Computed values

We ran r2SCAN on NiAs-type palladium monotelluride and found that its volumetric mass density is 8.94 g/cm^3, its signed distance to the hull of all other phases (positive above) is 23 meV atom⁻¹, its cohesive energy Ec is 3.54 eV atom⁻¹ and its density of states at the Fermi level is 0.53 per eV per atom. In the lab, it shows a density of 9.18 g/cm³ (kotulskite, nickeline type) and a cohesive energy of 626 kJ/mol (heats of formation).
When Hf₈C₃N₄ [C2/m] is calculated with r2SCAN, the calculated energy gap is 0.0 eV.
When LaNbSi [P4/nmm] is calculated with r2SCAN, the modulus of rigidity is 36 GPa and the tensile modulus is 93 GPa.
When the (1 0 0) GaSiO₃ surface [I4₁/a] is calculated with r2SCAN, the E_surf is 0.9 J/m2.
We ran r2SCAN on the (1 0 0) HfRuSb surface [F-43m] and found that its work function φ is 3.7 eV.
We ran HSE06 on ordered MgTe₀.₅Se₀.₅ [R3m] and found that its calculated energy gap is 2.6 eV.
When La₂MoO₅ [P4/m] is calculated with r2SCAN+U, the largest site-resolved magnetic moment is 0.83 μ_B, the Js is 0.00 T and the energy of the lowest non-ferromagnetic order relative to the ferromagnetic state is -30 meV per magnetic atom.
We ran r2SCAN on Pt15RuSe16 [Fmmm] and found that its volume is 22 Å³/atom.